{"formula": "Rh(CH3)(CO)2/RhAl(110) with mixed Al/Rh termination", "xc": "rev-vdW-DF2", "nearest-neighbour Rh_ads–Al_surf distance [Å]": 2.41, "shortest Rh_ads–Rh_surf distance [Å]": 2.80, "nearest-neighbour C_ads–Rh_surf distance [Å]": 2.12, "maximum Rh–C bond distance in the adsorbate [Å]": 2.14, "maximum C–H bond distance in the adsorbate [Å]": 1.10, "C–O bond distance in the adsorbate [Å]": 1.17}